DFT results

N vacancy close to the SiO$_2$/Al$_{0.25}$Ga$_{0.75}$N interface for the two polar orientations of Al$_{0.25}$Ga$_{0.75}$N, 3.9 Å into the Al0.25Ga0.75N from interface 1, the metal face, (0001), of Al0.25Ga0.75N against SiO2, at a site bonded to 2 Al + 2 Ga / HSE06 (remark: one site in one model; includes a wider rearrangement of the stack; this method missed its lab check) / 0/-1 CTL referenced to the VBM of amorphous SiO$_2$ 4.34 eV / CTL (0/-1) depth below the a-SiO$_2$ CBM 3.13 eV
bare molybdenum (110) substrate, band of the wag of CH2 bonded to C and Ru (the higher in wavenumber of 2 such; one mode per cell) at the reacting site after the step Ru(dmbd)(CO)3 → Ru(dmbd)(CO)2* + CO* (dmbd = 2,3-dimethylbutadiene), cell area 1.1 nm² / rev-vdW-DF2 (remark: such values missed their lab check in r2SCAN+rVV10; the product may have lower forms) / ν̃_harm 914 1/cm
Ga-Zn-O in the amorphous phase (Ga:Zn at. ratio 5:1), O atom (bonded to 2 Ga and 1 Zn; 3.53 Å from the defect) at interstitial H (charge -1; as a hydroxyl; nearest metals Ga at 2.4 Å, Ga at 2.5 Å, Ga at 2.9 Å, Ga at 3.0 Å and Ga at 3.2 Å) / LAK on r2SCAN geometries (remark: such values missed their lab check; a learned potential made the glass; metals trap two of the electrons; includes a lasting rearrangement of the glass; the sign means little, as η is near 1) / oxygen-17 quadrupolar coupling C_Q -4.90 MHz
Se-substituted tetragonal HfO$_2$ (P42/nmc) with Se on 1.56% of the anion sites, unstrained Hf$_{32}$O$_{63}$Se supercell / r2SCAN+rVV10 (remark: the tetragonal cell is distorted, and is tetragonal only on average) / Q$_{Bader}$(Hf), mean 2.72 e / Q$_{Bader}$(O), mean -1.36 e / Q$_{Bader}$(Se), mean -1.07 e
polar orthorhombic (Pca21) HfO2 with Si on 3.12% of the cation sites and Sn on 3.12% of the cation sites, stress-free, one quasi-random Hf30SiSnO64 cell, lowest unconstrained path found for polarization reversal in 32 formula units / GGA-PBEsol (remark: not checked against measurements) / switching barrier E$_b$ 36.9 meV per formula unit
hydroxylated (101) face of α-cristobalite (SiO$_2$) bearing 4.9 Q³ silanols per nm², etch step (*O)2SiF2 + HCl(g) + NH3(g) → (*O)SiClF2 + *OH + NH3(g) (HCl breaking the Si-O back bond, with NH3 as the proton's relay; once the site has reacted with 1 HF), 1.63 nm² surface cell / rev-vdW-DF2//r2SCAN+rVV10 (remark: r2SCAN+rVV10 missed its lab check on barriers; a higher saddle may lie on the way; the saddle covers only a later part of the step; the saddle covers only part of the step) / E$_a$,rev (from adsorbed products) 0.04 eV
bare β-Ga2O3(010), ordered monolayer of the amine C12H27N (R-NH2 → RNH2*, R = dodecyl) / r2SCAN+rVV10 on rev-vdW-DF2 geometries (remark: this kind of calculation missed its lab check; at one density or more, includes a rearrangement of the surface) / grafting density σ with minimum energy per molecule (σ = 1.46, 2.91 or 4.37) 1.46 molecules/nm²
bulk InP (F-43m) in which 1.56% of the indium sites are occupied by lead (impurity density 3.1×10²⁰ cm⁻³), non-SOC calculation, ordered array of charge-neutral dopants, undoped r2SCAN+rVV10 cell parameters / LAK on r2SCAN geometries (remark: not checked against measurements) / calculated Pb s in-gap level position (majority spin, mean) relative to the valence band maximum 1.13 eV / calculated lower edge of the majority-spin Pb s in-gap level relative to the valence band maximum 0.89 eV / calculated maximum energy of the majority-spin Pb s-derived gap states above the VBM 1.18 eV / majority-spin in-gap Pb s level occupation 99 % / majority-spin Pb s gap-level weight on Pb 28 %